Simulation summary

Task: estimate the MACE-MPA-0 (machine-learned potential) result for Cu3Au-type Pt$_3$Cd (remark: without LO-TO splitting).
Answer: highest zone-center phonon frequency 172 cm⁻¹

Q: What does PET-MAD-S 1.6+D3(BJ) (machine-learned potential) give for Cs$_2$SrGe$_2$Se$_2$S$_2$ in #12 (remark: without LO-TO splitting)?
A: The highest zone-center phonon frequency is 304 cm⁻¹.

Q: What does r2SCAN+D3(BJ) give for TeOF$_2$ in #1 (remark: without LO-TO splitting)?
A: The highest zone-center phonon frequency is 751 cm⁻¹.

Q: What does PBEsol give for BaB$_2$HfO$_6$ in #148 (ε = +2% along [11$\bar{2}$0], all other strain components zero) (remark: without LO-TO splitting)?
A: The highest zone-center phonon frequency is 1235 cm⁻¹.

Task: estimate the r2SCAN result for Pt$_6$CdAg$_3$ in #6 ((010) plane strained biaxially by +1.5%) (remark: without LO-TO splitting).
Answer: highest zone-center phonon frequency 197 cm⁻¹

Q: What does PBEsol give for CaAlF$_6$ in #225 (remark: without LO-TO splitting)?
A: The highest zone-center phonon frequency is 581 cm⁻¹.

Q: What does PBEsol give for Cu$_3$Pt in #166 (using the Cu$_3$Ni cell parameters) (remark: without LO-TO splitting)?
A: The highest zone-center phonon frequency is 331 cm⁻¹.

Task: estimate the HSE06 result for Au$_3$GeS$_4$ in #121 (remark: without LO-TO splitting).
Answer: highest zone-center phonon frequency 350 cm⁻¹

Task: estimate the r2SCAN result for ordered In$_{1.5}$Ga$_{0.5}$NAs in #8 ((010) plane strained biaxially by +0.5%) (remark: without LO-TO splitting).
Answer: highest zone-center phonon frequency 530 cm⁻¹

Task: estimate the PET-OMAD-S (machine-learned potential) result for NaGaTe₂ in I4/mcm (remark: without LO-TO splitting).
Answer: highest zone-center phonon frequency 215 cm⁻¹

Q: What does r2SCAN give for ordered Ga$_{0.8}$Al$_{0.2}$P$_{0.6}$Sb$_{0.4}$ in #160 (remark: without LO-TO splitting)?
A: The highest zone-center phonon frequency is 436 cm⁻¹.

Task: estimate the r2SCAN result for stannite-type Cu$_2$HgGeS$_4$ (-2.25% uniaxial deformation along [110]) (remark: without LO-TO splitting).
Answer: highest zone-center phonon frequency 378 cm⁻¹